Simulation summary

compound, symmetry, case, method, result
monoclinic ScInSi2O7, C2, +3% uniaxial strain along [010], LDA, volume 11.6 Å³/atom
bct Sn, I4/mmm, -, PBE+rVV10L, "near-Fermi-level density of states (DOS, window half-width ≈ 0.2 eV) 0.519 states/eV per atom; mean Fermi velocity ⟨v_F⟩ 15.69 10⁵ m/s"
tetragonal RhAl2, P4/mmm, -, PBEsol, "near-Fermi-level density of states (DOS, window half-width ≈ 0.2 eV) 0.414 states/eV per atom; mean Fermi velocity ⟨v_F⟩ 7.339 10⁵ m/s"
orthorhombic TiRuO4, Cmmm, "+3% biaxial strain in the (100) plane, other dimensions held", PBE, net magnetic moment μ 0.26 μB/atom
cubic Al4AsP3, P-43m, +1.5% biaxial strain in the (111) plane, MACE-MPA-0 (machine-learned potential), strain energy per atom 5.692 meV atom⁻¹; average in-plane stress (σ_xx + σ_yy)/2 (tensile > 0) 2.801 GPa
hexagonal W3MoTe8, P-6m2, -, r²SCAN+rVV10, volume 25.7 Å³/atom
monoclinic ZrSi2N4, Pm, "-3.6% uniaxial strain along [010], other dimensions held", PBE, calculated E_gap 1.84 eV
jadeite (NaAlSi2O6), C2/c, -1.5% biaxial strain in the (001) plane, r2SCAN, effective mass of electrons 0.44 m_0
trigonal Zr4Ge3Sn, P3m1, +1.2% biaxial strain in the (0001) plane, PBEsol, volume 21.6 Å³/atom
cubic K2CuAsCl6, Fm-3m, -, PBEsol, reciprocal of the direction-averaged inverse hole effective mass 0.348 m_0; Voigt–Reuss–Hill shear modulus 14.97 GPa; VRH Young's modulus 39.94 GPa; second-order elastic constant C11 60.41 GPa; second-order elastic constant C12 29.76 GPa
PbSiO4, Pmn21, -, PBEsol, volume 10.8 Å³/atom
FeHfF7, P21/m, -, PBE+U, net magnetic moment μ 0.00 μB/atom